Computed values

## CaSnS₂ (space group P2₁/c)
r2SCAN results
average Bader volume per Ca atom: 14.1 Å^3
average Bader volume per Sn atom: 22.9 Å^3
average Bader volume per S atom: 30.0 Å^3

## La₆ZnSi₂ (space group Immm)
r2SCAN results
average Bader volume per La atom: 30.1 Å^3
average Bader volume per Zn atom: 35.1 Å^3
average Bader volume per Si atom: 28.9 Å^3

## TiNbZn₄ (space group Pmmm)
r2SCAN results
average Bader volume per Ti atom: 11.8 Å^3
average Bader volume per Nb atom: 15.9 Å^3
average Bader volume per Zn atom: 15.7 Å^3

## Na₂Mn₂(C₂O₄)₃·2H₂O (space group P2₁/c)
r2SCAN+U+rVV10 results
average Bader volume per Na atom: 8.4 Å^3
average Bader volume per Mn atom: 10.4 Å^3
average Bader volume per H atom: 1.7 Å^3
average Bader volume per C atom: 5.2 Å^3
average Bader volume per O atom: 16.8 Å^3

## Ni₁₄RuGa (space group Amm2)
r2SCAN results
average Bader volume per Ni atom: 10.8 Å^3
average Bader volume per Ru atom: 14.1 Å^3
average Bader volume per Ga atom: 10.6 Å^3

## CuPd₃Se₆ (space group R3)
r2SCAN results
average Bader volume per Cu atom: 11.9 Å^3
average Bader volume per Pd atom: 16.2 Å^3
average Bader volume per Se atom: 23.3 Å^3

## Rb₃NaPb₂F₉ (space group P3̄m1)
r2SCAN results
average Bader volume per Rb atom: 27.9 Å^3
average Bader volume per Na atom: 7.8 Å^3
average Bader volume per Pb atom: 18.4 Å^3
average Bader volume per F atom: 17.7 Å^3

## KH₂F₃ (space group C2/c)
r2SCAN results
average Bader volume per K atom: 19.0 Å^3
average Bader volume per H atom: 0.9 Å^3
average Bader volume per F atom: 17.1 Å^3

## Ag₂TaV₂Se₆ (space group C2/m)
r2SCAN results
average Bader volume per Ag atom: 19.1 Å^3
average Bader volume per Ta atom: 13.3 Å^3
average Bader volume per V atom: 11.0 Å^3
average Bader volume per Se atom: 26.9 Å^3

## Na₂TlSbS₄ (space group P4̄2₁c)
r2SCAN+rVV10 results
average Bader volume per Na atom: 9.6 Å^3
average Bader volume per Tl atom: 29.0 Å^3
average Bader volume per Sb atom: 18.0 Å^3
average Bader volume per S atom: 32.3 Å^3

## Sr3Au2Sn (space group P4/mmm)
r2SCAN results
average Bader volume per Sr atom: 20.0 Å^3
average Bader volume per Au atom: 36.5 Å^3
average Bader volume per Sn atom: 43.0 Å^3

## Na₃BiPu₂S₆ (space group C2/m)
r2SCAN results
average Bader volume per Na atom: 9.6 Å^3
average Bader volume per Bi atom: 21.8 Å^3
average Bader volume per Pu atom: 20.6 Å^3
average Bader volume per S atom: 32.6 Å^3